Computed values

r2SCAN gives FeSb2 (iron diantimonide) (Pnnm) a net magnetic moment μ of 0.0 μ_B/atom.
r²SCAN+rVV10 predicts that TlLaS2 (R-3m) has a static relative permittivity of 21.
PET-OMAD, anharmonic (SCPH), static frequency at 300 K (on a structure that the potential relaxed and DFT didn't) gives BaSn4Te5 (I4/m) (temperature: 300) a static-limit frequency of the softest q = 0 optical phonon at room temperature from SCPH with a machine-learned force field of 20 cm⁻¹.
r²SCAN, from the Fermi surface gives Au3Rb (P-62m) a mean plasma frequency of 6.45 eV.
HSE06 gives CaGeN2 (Pna21) a computed E_g (direct) of 4.24 eV.
r²SCAN+rVV10 gives BiBrF2 (P21/m) a theoretical density of 7.47 g cm⁻³ and a cohesive energy of 3.47 eV per atom.
HSE06 gives KZnSb (P63/mmc) a computed E_g (direct) of 1.25 eV, a theoretical density of 3.95 g cm⁻³ and a formation energy with respect to competing phases of -104 meV per atom.
PBEsol with independent particles and HSE06's gap, at 589 nm predicts that Li2MoN4Sr2 (P-1) (gap: HSE06, wavelength: 589, thickness: 500) has an index of refraction at λ = 589 nm (if hν is below the direct bandgap) of 2.36 and a birefringence Δn at 589 nm for a photon energy below the direct gap of 0.095.
r2SCAN gives As4IrRe (P21212) a net magnetic moment μ of 0.0 μ_B/atom.
r²SCAN with spin-orbit coupling, by independent particles and with the shift to HSE06's gap, where absorption reaches 1 per μm predicts that RaTeI (P4bm) (gap: HSE06, wavelength: 589, thickness: 500) (remark: by direct transitions alone, 0.06 eV above the indirect gap) has an absorption onset (α = 1 μm⁻¹) with SOC of 1.44 eV.
r2SCAN predicts that HfSbY (I4/mmm) (remark: the magnetic order is undecided) has a net magnetic moment μ of 0.1 μ_B/atom.
r2SCAN gives HNaPd (P213) a net magnetic moment μ of 0.0 μ_B/atom.
HSE06 gives ClF6HK2 (C2/m) an electronic part of the relative permittivity (ε_el) of 1.90, a minimum optical phonon frequency at q = 0 of 53 cm⁻¹ and a maximum zone-center phonon frequency with LO-TO splitting of 1564 cm⁻¹.
r2SCAN gives 1H-AlCaSi a room-temperature resistivity of 47 micro-ohm cm.
r2SCAN gives NNbS (Pmmn) a mean atomic volume of 18 A^3/atom.
r²SCAN+rVV10 predicts that CFO3Rb3 (R3m) has a computed E_g (direct) of 4.13 eV.
r2SCAN gives BK2N2Rb (I4/mmm) a ΔH_f of -0.5 eV per atom.
r²SCAN+rVV10 gives Bi4SnTe7 (P-3m1) a theoretical density of 7.42 g cm⁻³, a formation energy with respect to competing phases of 1 meV per atom and a cohesive energy of 2.87 eV per atom.
PBEsol predicts that Pt2ZnGe3 (Pn-3m) has a mean atomic volume of 17 A^3/atom.
r²SCAN, of the electrons alone predicts that NaRbTe2Zn (C2/c) has a birefringence δ of 0.170 and a real part of the refractive index of 2.180.
r²SCAN+rVV10 predicts that Ca3F4Pb (P4/mmm) has a lowest principal plasma energy of 0.07 eV, a planar-surface α_s of 44 %, a negative of the ratio of the real to the imaginary part of the permittivity at 633 nm of 1.07 and a R at 633 nm of 66 %.
a relaxation time of 10 fs in r²SCAN with spin-orbit coupling predicts that LiMgP (P4/nmm) (temperature: 600, doping: 20) has a peak thermoelectric power factor (PF) for electrons at 600 K with a constant relaxation time of 10 fs of 37.4 μW/(cm K²) and a maximum p-type power factor at 600 K (τ = 10 fs) of 48.8 μW/(cm K²).
PBEsol predicts that AgNbS2 (P63/mmc) has a ratio of the resistivity along the least conductive direction to that along the most conductive of 2.73, a phonon-limited electrical resistivity at room temperature in the lowest-resistivity direction of 135.96 micro-ohm cm and a square-wire resistivity ρ (w = 8 nm, T = 300 K) of 198.0 micro-ohm cm.
HSE06+D3 predicts that Br14Pb3Sr5Te (Imm2) has a ΔH_f of -1.8 eV per atom.